Simulation summary

Ga6Pt7Sc4 (#229)
functional: r2SCAN
bulk modulus: 160 GPa

HfCoLa2O6 (#14)
functional: r²SCAN+U
electrons per atom (filled shells, Hf 5d): 1.7
band centre from the valence band top (filled shells, Hf 5d): -3.48 eV
electrons per atom (filled shells, O 2p): 4.9
band centre from the valence band top (filled shells, O 2p): -2.56 eV

Ca8SnBi5 (I-4)
functional: r²SCAN+rVV10
mean Bader charge (Ca): 1.36 e
mean Bader charge (Sn): -1.48 e
mean Bader charge (Bi): -1.89 e

Ba3CuAu2 (Pnma)
functional: r2SCAN
electrons per atom (filled shells, Ba 5p): 6.0
band centre from the Fermi level (filled shells, Ba 5p): -14.38 eV
electrons per atom (filled shells, Cu 3d): 9.9
band centre from the Fermi level (filled shells, Cu 3d): -2.77 eV
electrons per atom (filled shells, Au 5d): 9.8
band centre from the Fermi level (filled shells, Au 5d): -4.71 eV

Pd2CuNaF8 (#2)
functional: r2SCAN
energy above hull: 54 meV/atom
cohesive energy: 3.46 eV/atom
density: 4.82 g/cm³

AuPtRh2Ba6 (#146)
functional: r2SCAN
states at the Fermi level per eV per atom of its element (Ba 5d): 0.66
states at the Fermi level per eV per atom of its element (Rh 4d): 0.22
states at the Fermi level per eV per atom of its element (Pt 5d): 0.071
states at the Fermi level per eV per atom of its element (Au 5d): 0.025

C22H42Si2 (#2)
functional: r²SCAN with spin–orbit coupling
valence spin splitting: 0.00 meV
valence spin splitting coefficient α: 0.00 eV Å
conduction spin splitting: 0.00 meV
conduction spin splitting coefficient α: 0.00 eV Å

Sr8Ni3N8 (C2/m)
functional: r2SCAN
nearest neighbours (Ni–N): 1.74 Å
nearest neighbours (Sr–N): 2.54 Å